Computed values

* Ir4GeSi3 (space group Pm): DFT (PBE) density 12.97 g/cm³, mean distance to the nearest neighbour 2.441 Å, lattice constant a 5.585 Å, lattice constant b 3.361 Å, lattice constant c 6.315 Å, β of the conventional cell 90.09 °
* ordered Hg1.5Zn1.5P2 (space group P-43m): DFT (PBE) density 7.002 g/cm³, mean distance to the nearest neighbour 2.583 Å, lattice constant a 6.024 Å, mean distance from the Hg site to its 4 nearest neighbours 2.744 Å